With PBEsol, we obtain for wurtzite ZnO with Na on 4.17% of the cation sites and Ga on 4.17% of the cation sites (stress-free, one quasi-random Zn44Na2Ga2O48 cell) (remark: the same calculation in r2SCAN+rVV10 missed its lab check) an ion-clamped dielectric constant perpendicular to c of 5.09 and an ε_zz^∞ (z ∥ c) of 5.13.
With optB88-vdW//PBE0-D3(BJ), we obtain for the gas-phase reaction CH3CH2CH2N(CH3)CH3 → CH3CH2CH2 + N(CH3)2 (remark: not checked against measurements) a reaction enthalpy at 298 K of 308.6 kJ mol⁻¹.
With ωB97M-V//r2SCAN+rVV10, we obtain for the etch step (*N)2SiF2 + H2O(g) → (*N)SiF2(OH) + *NH (H2O breaking the Si-N back bond; once the site has reacted with 1 HF) on amorphous Si3N4 with 4.3 F and 4.3 NH per nm² (at a site where one Si atom starts bonded to F at 1.58, F at 1.58, N at 1.73, N at 1.74 Å, 1.16 nm² cell) (remark: r2SCAN+rVV10 missed its lab check on barriers; its edge-sharing tetrahedra may be unusually reactive; one patch of a glass that a learned potential made; one site of one small amorphous model; the surface is metastable, as it has a lower form) an activation energy E_a, referenced to the adsorbed state of 1.61 eV, a transition-state energy relative to the separated reactants of 1.09 eV and an energy barrier for the back reaction of 1.80 eV.
With r2SCAN+SOC, we obtain for Sm-type lithium metal (remark: not checked against measurements) a ballistic conductance per unit area across the (0001) plane of 0.783 ×10¹⁵ S/m², a ballistic conductance per unit area across the (101̄0) plane of 0.761 ×10¹⁵ S/m², a ballistic conductance per unit area across the (112̄0) plane of 0.783 ×10¹⁵ S/m², a ballistic conductance per unit area across the (101̄1) plane of 0.761 ×10¹⁵ S/m² and a ⟨G/A⟩ in the ballistic limit, averaged over all plane normals of 0.765 ×10¹⁵ S/m².
Calculations on the gas-phase dissociation NiPr⁺ (rearranged) → (CH3)2CN⁺ (rearranged) + H (parent molecule: isopropylnitrene) with ωB97M-V//ωB97X-D3(BJ) (remark: not checked against measurements) yield a 0 K dissociation energy of 0.97 eV.
With r2SCAN, we obtain for a Ga atom (bonded to 4 O; 3.65 Å from the defect) at an O vacancy holding one H (charge -1; as H on metal; the missing O was bonded to 2 Ga and 2 Zn; nearest metals Ga at 1.8 Å, Zn at 2.6 Å, Zn at 2.8 Å, Zn at 3.3 Å and Zn at 3.4 Å) in Ga-Zn-O in the amorphous phase (Ga:Zn at. ratio 1:2) (remark: such values missed their lab check; a learned potential made the glass; metals trap two of the electrons, and in HSE06 such forms are almost never as stable as charge +1; includes a lasting rearrangement of the glass) a C_Q(⁷¹Ga) of 19.6 MHz and a η_Q of 0.59.
Calculations on the reaction TiCl₃(NC₄H₈)(g) → TiCl₂(NC₄H₈)(g) + Cl(g) (ligand: pyrrolidino) with r2SCAN-D4//ωB97X-D3(BJ) (remark: not checked against measurements) yield a bond cleavage energy at 0 K of 4.43 eV.
Calculations on gaseous Mo(CO) (name: carbonylmolybdenum) with ωB97M-V//ωB97X-D3(BJ) yield a cation relaxation energy (E_relaxed − E_neutral geometry) of -0.47 eV.
Calculations on an O atom (in F4HOW; bonded to H and W, and to Ga of the surface) of the adsorbed product of the step O-WF5* + H2O → O-WF4(OH)* + HF (earlier: WF6 binds at O-H and loses F as HF) on a-InGaZnO₄ (6.9 OH/nm²) (coverage 0.86 per nm²) with HSE06 ΔSCF on r2SCAN+rVV10 geometries (remark: not checked against measurements; one small patch, and a learned potential made the glass; the surface is metastable, as it has a lower form; the product may have lower forms) yield a shift in O 1s core ionisation energy relative to oxygen attached to 2 H in H₂O gas of -2.08 eV.
Calculations on an interstitial C atom (Cᵢ) in wurtzite aluminum nitride (net spin 1 μB at charge -1 and 0 μB at charge -2, in a metastable form at charge -2) with HSE06 (remark: such values missed their lab check) yield a Franck–Condon energy E_FC in final charge state -1, from the ground-state geometry of initial charge state -2 of 0.99 eV, an electron–phonon coupling strength (Huang–Rhys factor) in charge state -1, from the geometry of charge state -2 of 27, an effective vibrational energy ħΩ of the charge -1 state along the -1/-2 configuration coordinate of 31 meV, a Franck–Condon energy E_FC in final charge state -2, from the ground-state geometry of initial charge state -1 of 1.07 eV, an electron–phonon coupling strength (Huang–Rhys factor) in charge state -2, from the geometry of charge state -1 of 17 and an effective vibrational energy ħΩ of the charge -2 state along the -1/-2 configuration coordinate of 57 meV.
Calculations on the gas-phase reaction Si(CH3)2(N(CH3)2)2 + Si(OH)(CH3)(OSiH3)2 → Si(CH3)(OSiH3)2(OSi(CH3)2(N(CH3)2)) + HN(CH3)2 (second reactant: a molecular model of a silanol beside a methyl; surface modeled: a low-k organosilicate) with transition-state theory with Eckart tunneling on PW6B95-D3(BJ)//ωB97X-D3(BJ) (remark: not checked against measurements; part of the path wasn't followed, so the barrier may be higher) yield a common logarithm of the high-pressure limiting rate coefficient in cm³ molecule⁻¹ s⁻¹ at 100 °C of -22.0, a common logarithm of the high-pressure limiting rate coefficient in cm³ molecule⁻¹ s⁻¹ at 200 °C of -21.1, a common logarithm of the high-pressure limiting rate coefficient in cm³ molecule⁻¹ s⁻¹ at 300 °C of -20.6 and a common logarithm of the high-pressure limiting rate coefficient in cm³ molecule⁻¹ s⁻¹ at 400 °C of -20.1.
Calculations on free-standing monolayer 1H-WS2 with one S vacancy in the upper face (in a periodic sheet of 80 atoms) with HSE06-D3(BJ) on r2SCAN+rVV10 geometries yield a calculated gap between the filled and empty levels at Γ of 1.93 eV.